DFT results

Q: What does MACE-MPA-0 (machine-learned potential) give for Ba1 Co1 Ni1 P2 (space group #119)?
A: The polycrystalline shear modulus in the Voigt-Reuss-Hill approximation is 42.19 GPa, the Hill-averaged Young's modulus is 108.6 GPa, the elastic stiffness c11 is 162.3 GPa, the elastic stiffness c12 is 35.29 GPa, the elastic stiffness c13 is 64.13 GPa and the elastic stiffness c33 is 113.9 GPa.

Task: estimate the MACE-MPA-0 (machine-learned potential) result for Br2 O4 Pb1 Sn2 Te1 (space group #38).
Answer: polycrystalline shear modulus in the Voigt-Reuss-Hill approximation 17.46 GPa, Hill-averaged Young's modulus 46.73 GPa, max. Γ phonon freq. (computed cell) 488.2 1/cm, Poisson's ratio (Voigt–Reuss–Hill average) 0.338, speed of sound (longitudinal, polycrystalline) 3.332 km/s and polycrystalline transverse sound velocity 1.647 km/s

Q: What does PBEsol give for Cd2 Hg3 S3 Se2 (space group #44)?
A: The polycrystalline shear modulus in the Voigt-Reuss-Hill approximation is 15.37 GPa, the Hill-averaged Young's modulus is 42.30 GPa, the Poisson's ratio (Voigt–Reuss–Hill average) is 0.376, the speed of sound (longitudinal, polycrystalline) is 3.373 km/s, the polycrystalline transverse sound velocity is 1.505 km/s and the Debye characteristic temperature from elastic data is 169.7 K.

Task: estimate the PET-OMat-S (machine-learned potential) result for Ba1 Cu1 Mg1 (space group #129).
Answer: polycrystalline shear modulus in the Voigt-Reuss-Hill approximation 10.12 GPa, Hill-averaged Young's modulus 26.02 GPa, elastic stiffness c11 39.06 GPa, elastic stiffness c12 17.80 GPa, elastic stiffness c13 12.65 GPa and elastic stiffness c33 24.56 GPa

Task: estimate the PET-OMat-S (machine-learned potential) result for Pt1 Ta8 (space group #139).
Answer: polycrystalline shear modulus in the Voigt-Reuss-Hill approximation 57.50 GPa, Hill-averaged Young's modulus 157.4 GPa, elastic stiffness c11 272.3 GPa, elastic stiffness c12 158.4 GPa, elastic stiffness c13 170.5 GPa and elastic stiffness c33 255.8 GPa

Task: estimate the PET-OMat-S (machine-learned potential) result for Ni3 Ru1 Si2 (space group #26).
Answer: polycrystalline shear modulus in the Voigt-Reuss-Hill approximation 67.64 GPa, Hill-averaged Young's modulus 183.2 GPa, max. Γ phonon freq. (computed cell) 425.2 1/cm, Poisson's ratio (Voigt–Reuss–Hill average) 0.354, speed of sound (longitudinal, polycrystalline) 6.171 km/s and polycrystalline transverse sound velocity 2.932 km/s

Q: What does GFN1-xTB (tight binding) give for HfTi5N5 (space group C2/m)?
A: The polycrystalline shear modulus in the Voigt-Reuss-Hill approximation is 97.31 GPa, the Hill-averaged Young's modulus is 253.4 GPa and the Poisson's ratio (Voigt–Reuss–Hill average) is 0.302.

Q: What does PET-MAD-S 1.6 (machine-learned potential) give for Cd2 Cs1 K1 Sb2 (space group #164)?
A: The polycrystalline shear modulus in the Voigt-Reuss-Hill approximation is 16.59 GPa, the Hill-averaged Young's modulus is 39.98 GPa, the elastic stiffness c11 is 69.42 GPa, the elastic stiffness c12 is 19.11 GPa, the elastic stiffness c13 is 8.44 GPa and the elastic stiffness c33 is 23.63 GPa.

Task: estimate the MACE-MPA-0 (machine-learned potential) result for Ni2CuSn (space group Pmmm).
Answer: polycrystalline shear modulus in the Voigt-Reuss-Hill approximation 62.04 GPa, Hill-averaged Young's modulus 162.8 GPa, max. Γ phonon freq. (computed cell) 222.3 1/cm, Poisson's ratio (Voigt–Reuss–Hill average) 0.312, speed of sound (longitudinal, polycrystalline) 4.935 km/s and polycrystalline transverse sound velocity 2.580 km/s

Q: What does SevenNet-0+D3(BJ) (machine-learned potential) give for Hf2TiS4Se2 (space group C2/m)?
A: The polycrystalline shear modulus in the Voigt-Reuss-Hill approximation is 25.68 GPa, the Hill-averaged Young's modulus is 64.23 GPa and the Poisson's ratio (Voigt–Reuss–Hill average) is 0.251.

Q: What does HSE06+D3(BJ) give for GaS (space group Cm)?
A: The polycrystalline shear modulus in the Voigt-Reuss-Hill approximation is 26.41 GPa, the Hill-averaged Young's modulus is 65.31 GPa and the Poisson's ratio (Voigt–Reuss–Hill average) is 0.237.

Q: What does MACE-MPA-0 (machine-learned potential) give for Co4 Ga1 (space group #87)?
A: The polycrystalline shear modulus in the Voigt-Reuss-Hill approximation is 69.89 GPa, the Hill-averaged Young's modulus is 184.6 GPa, the elastic stiffness c11 is 247.1 GPa, the elastic stiffness c12 is 122.3 GPa, the elastic stiffness c13 is 141.2 GPa and the elastic stiffness c33 is 240.9 GPa.